Simulation summary

[rev-vdW-DF2] Ti-doped Pt(111) (one substitutional Ti in the topmost layer) (remark: this method missed its lab check on pure metals): substitution energy (Ti taken from solid Ti, Pt returned to solid Pt) = -3.12 eV, segregation energy (from the like site 4.6 Å deep, negative if this site is favored) = 0.88 eV
[r2SCAN meta-GGA] substitutional Rh on the Ti site in amorphous Ti35Al15N50, mean of the per-site values (remark: not checked against measurements; a learned potential made the glass): substitution energy (against bulk Rh and bulk Ti) = 3.01 eV
[r²SCAN+rVV10 on rescaled rev-vdW-DF2 geometries] Si antisite (Ni site, 3.3 Å below the surface) in Ni/Si-terminated NiSi(010), axis convention b < a < c (remark: the same calculation in rev-vdW-DF2 missed its lab check on pure metals): substitution energy (Si taken from solid Si, Ni returned to ferromagnetic solid Ni) = 2.66 eV, segregation energy (from the like site 5.0 Å deep, negative if this site is favored) = -0.07 eV
[BEEF-vdW on rescaled rev-vdW-DF2 geometries] N_Si in TiSi2(111) (C54 phase, Si termination, depth 3.1 Å), unit cell with a < b < c, N leaves the site during geometry optimization (remark: the same calculation in rev-vdW-DF2 missed its lab check on pure metals; the clean surface is partly reconstructed; a host atom moved far off its site): substitution energy (N taken from gaseous NH3 minus 3/2 H2, Si returned to solid Si) = 2.46 eV
[rev-vdW-DF2] substitutional W on the Rh site 0.5 Å below the Si-terminated (011) surface of MnP-type RhSi, axis convention b < a < c (remark: this method missed its lab check on pure metals): substitution energy (W taken from solid W, Rh returned to solid Rh) = 2.83 eV, segregation energy (from the like site 3.3 Å deep, negative if this site is favored) = 0.42 eV
[r²SCAN+rVV10 on rescaled rev-vdW-DF2 geometries] Ru in place of one Si atom in the top plane of the Mo/Si-terminated tetragonal MoSi2(110) surface (remark: the same calculation in rev-vdW-DF2 missed its lab check on pure metals): substitution energy (Ru taken from solid Ru, Si returned to solid Si) = 0.27 eV, segregation energy (from the like site 4.5 Å deep, negative if this site is favored) = -3.19 eV
[r²SCAN+rVV10 on rescaled rev-vdW-DF2 geometries] Si in place of one Al atom 2.4 Å below the Al(111) surface (remark: the same calculation in rev-vdW-DF2 missed its lab check on pure metals): substitution energy (Si taken from solid Si, Al returned to solid Al) = 0.52 eV, segregation energy (from the like site 4.7 Å deep, negative if this site is favored) = -0.03 eV
[RPBE on rescaled rev-vdW-DF2 geometries] germanium incorporated at one Si lattice site 0.4 Å beneath the TaSi2(10-12) surface (Si-terminated) (remark: the same calculation in rev-vdW-DF2 missed its lab check on pure metals): substitution energy (Ge taken from solid Ge, Si returned to solid Si) = -0.16 eV, segregation energy (from the like site 4.2 Å deep, negative if this site is favored) = -0.70 eV
[r²SCAN+rVV10 on rescaled rev-vdW-DF2 geometries] nitrogen incorporated at one Al lattice site 5.3 Å beneath the Al3Ta(110) surface (Al-terminated), N moves off-site on relaxation (remark: the same calculation in rev-vdW-DF2 missed its lab check on pure metals): substitution energy (N taken from gaseous NH3 minus 3/2 H2, Al returned to solid Al) = 2.68 eV
[RPBE on rescaled rev-vdW-DF2 geometries] Co/Si-terminated CoSi(100) with one Co atom 0.1 Å below the surface replaced by Mo (remark: the same calculation in rev-vdW-DF2 missed its lab check on pure metals; the clean slab may be magnetic): substitution energy (Mo taken from solid Mo, Co returned to ferromagnetic solid Co) = 1.18 eV
[BEEF-vdW on rescaled rev-vdW-DF2 geometries] single O-for-Ni substitution 0.7 Å under the terminating Si plane of NiSi2(111), O moves off-site on relaxation (remark: the same calculation in rev-vdW-DF2 missed its lab check on pure metals): substitution energy (O taken from gaseous H2O minus H2, Ni returned to ferromagnetic solid Ni) = 1.29 eV, segregation energy (from the like site 3.8 Å deep, negative if this site is favored) = -0.95 eV
[BEEF-vdW on rescaled rev-vdW-DF2 geometries] single Sn-for-Ir substitution 3.5 Å under the terminating Si plane of IrSi(011), axis convention b < a < c (remark: the same calculation in rev-vdW-DF2 missed its lab check on pure metals; a whole plane shifted sideways, so it may depend on the slab's size; metastable, as a structure with a displaced host atom lies lower): substitution energy (Sn taken from solid α-Sn, Ir returned to solid Ir) = 2.28 eV
[rev-vdW-DF2] Ta substituting for one W atom at a depth of 4.6 Å in W(100) (remark: this method missed its lab check on pure metals): substitution energy (Ta taken from solid Ta, W returned to solid W) = -0.26 eV
[r²SCAN+rVV10 on rescaled rev-vdW-DF2 geometries] single Sb impurity on a lattice site in the uppermost plane of the stepped (211) surface of Rh (remark: the same calculation in rev-vdW-DF2 missed its lab check on pure metals; the slab may have a lower magnetic state): substitution energy (Sb taken from gaseous SbH3 minus 3/2 H2, Rh returned to solid Rh) = -4.30 eV, segregation energy (from the like site 4.5 Å deep, negative if this site is favored) = -2.63 eV
[rev-vdW-DF2] Co/Si-terminated CoSi2(110) with one Co atom 1.9 Å below the surface replaced by Ru (remark: this method missed its lab check on pure metals; metastable, as the impurity lies lower away from the site): substitution energy (Ru taken from solid Ru, Co returned to ferromagnetic solid Co) = 0.83 eV, segregation energy (from the like site 3.8 Å deep, negative if this site is favored) = -0.03 eV
[rev-vdW-DF2] As in place of one Ni atom 0.2 Å below the Al/Ni-terminated NiAl(110) surface, As relaxes off the site (remark: this method missed its lab check on pure metals): substitution energy (As taken from gaseous AsH3 minus 3/2 H2, Ni returned to ferromagnetic solid Ni) = -0.59 eV, segregation energy (from the like site 4.2 Å deep, negative if this site is favored) = -2.46 eV
[r²SCAN+rVV10 on rescaled rev-vdW-DF2 geometries] single P-for-Nb substitution 0.7 Å under the terminating Si plane of NbSi2(10-12), P moves off-site on relaxation (remark: the same calculation in rev-vdW-DF2 missed its lab check on pure metals): substitution energy (P taken from gaseous PH3 minus 3/2 H2, Nb returned to solid Nb) = 1.73 eV
[r²SCAN+rVV10 on rescaled rev-vdW-DF2 geometries] I in place of one Ru atom 3.0 Å below the Ru(10-10) surface (remark: the same calculation in rev-vdW-DF2 missed its lab check on pure metals): substitution energy (I taken from gaseous HI minus ½ H2, Ru returned to solid Ru) = 4.15 eV, segregation energy (from the like site 4.6 Å deep, negative if this site is favored) = 0.19 eV
[rev-vdW-DF2] bromine incorporated at one Si lattice site 5.6 Å beneath the ZrSi2(021) surface (Si-terminated), axes c < a < b (remark: this method missed its lab check on pure metals): substitution energy (Br taken from gaseous HBr minus ½ H2, Si returned to solid Si) = 2.24 eV
[rev-vdW-DF2] Mo_Ni in the outermost plane of δ-Ni2Si(100) (Ni termination), axis convention b < a < c (remark: this method missed its lab check on pure metals; the clean slab may be magnetic): substitution energy (Mo taken from solid Mo, Ni returned to ferromagnetic solid Ni) = 1.77 eV
[rev-vdW-DF2] single Pt-for-Mo substitution 0.6 Å under the terminating Si plane of Mo3Si(110) (remark: this method missed its lab check on pure metals): substitution energy (Pt taken from solid Pt, Mo returned to solid Mo) = -0.32 eV, segregation energy (from the like site 4.1 Å deep, negative if this site is favored) = -1.41 eV
[BEEF-vdW on rescaled rev-vdW-DF2 geometries] W-doped Ir(111) (one substitutional W in the topmost layer) (remark: the same calculation in rev-vdW-DF2 missed its lab check on pure metals): substitution energy (W taken from solid W, Ir returned to solid Ir) = -0.67 eV, segregation energy (from the like site 4.4 Å deep, negative if this site is favored) = 0.57 eV
[r²SCAN+rVV10 on rescaled rev-vdW-DF2 geometries] Al/Co-terminated CoAl(110) with one Al atom 2.1 Å below the surface replaced by F, F moves off-site on relaxation (remark: the same calculation in rev-vdW-DF2 missed its lab check on pure metals; the slab may have a lower magnetic state; magnetic, but relaxed without spin): substitution energy (F taken from gaseous HF minus ½ H2, Al returned to solid Al) = 5.09 eV, segregation energy (from the like site 4.1 Å deep, negative if this site is favored) = -0.63 eV
[BEEF-vdW on rescaled rev-vdW-DF2 geometries] Ta in place of one Ti atom 4.0 Å below the Al-terminated Al3Ti(110) surface (remark: the same calculation in rev-vdW-DF2 missed its lab check on pure metals): substitution energy (Ta taken from solid Ta, Ti returned to solid Ti) = 0.23 eV